First-principles data

1. zinc monoxide, indium-for-zinc substitution, in the q = +1 charge state: r2SCAN (remark: such values missed their lab check, which had only other elements) initial-state Zn 2p BE shift vs. the perfect crystal (avg. of 10 atoms, 3.3 Å from defect center) 0.49 eV
2. indium gallium zinc oxide in P2/m, No. 10, complex of a tin-for-gallium substitution and a zinc antisite on the gallium site, 0 charge state, Ga and Zn arranged in ordered rows: r2SCAN (remark: such values missed their lab check, which had only other elements) initial-state Zn 2p core-level shift ΔEB with respect to the perfect crystal for the atom at 1.6 Å from the defect centre -0.04 eV, initial-state ΔEB(Zn 2p) w.r.t. perfect crystal (avg. of 2 atoms at r = 2.9 Å from defect center, lower-valued of 2 site types at this r) -0.16 eV, Zn 2p BE(defective) − BE(pristine), initial state only, 2-atom mean for the higher-valued of 2 kinds of site at 2.9 Å from the defect centre 0.11 eV, initial-state Zn 2p BE shift vs. the perfect crystal (avg. of 2 atoms, 4.3 Å from defect center) -0.15 eV